Mg4Ag3 in I4/mmm was studied in PET-OMAD-S (machine-learned potential), where its volume equals 18 Å³ per atom.

In₃Ga₃P₅As in P3m1, #156 (+2% uniaxial strain along [1-100]) was studied in DFT-r2SCAN, where its energy relative to the unstrained cell equals 3.129 meV/atom and its uniaxial stress, positive in tension equals 2.173 GPa.

C₄H₈N₂O₄ in C2/m, #12 (+3.6% shear strain between [100] and [010]) was studied in HSE06+D3, where its theoretical smallest direct gap equals 4.580 eV, its energy relative to the unstrained cell equals 0.426 meV/atom and its shear stress equals 0.413 GPa.

Mg₂InSbO₆ in R3, #146 was studied in revTPSS (remark: doubtful: it includes the strain energy of another functional's geometry), where its energy of formation equals -2.1 eV per atom.

Within DFT-HSE06, VCu3 in P63/mmc (remark: not the ground state; without LO-TO splitting) is found to have a top optical phonon of 254 cm⁻¹.

Within DFT-PBEsol, GeTa2C2Sn in I-4m2 is found to have an energy of formation of 0.7 eV per atom.

C5H6N2O4 in P-1 was studied in HSE06+D3, where its lattice constant a equals 3.664 Å, its lattice constant b equals 9.766 Å, its lattice constant c equals 10.14 Å, its density equals 1.630 g/cm³, its mean distance to the nearest neighbour equals 1.105 Å and its shortest distance from O to its first shell of neighbours equals 0.989 Å.

Y₅Mo₂O₁₂ in C2/m, #12 (+1.5% uniaxial strain along [100]) was studied in DFT-r2SCAN, where its net moment equals 0.1 μB per atom.

Within PET-OMat-S (machine-learned potential), HfSi₅N₈ in I4̄, #82 (+3% biaxial strain in the (001) plane, other dimensions held) is found to have an energy relative to the unstrained cell of 29.29 meV/atom and a mean in-plane stress, positive in tension of 13.81 GPa.

triclinic silver dimolybdate (-1% biaxial strain in the (100) plane) was studied in r2SCAN+rVV10 (remark: doubtful), where its hole mass (harmonic mean over directions) equals 1.956 m_e.

Within DFT-r2SCAN, La7YO12 in Pm (at 6 GPa) is found to have a median energy of the optical transitions of 8.961 eV.

ZnSnGePAs in P1 was studied in optB86b-vdW, where its energy of formation equals -0.1 eV per atom.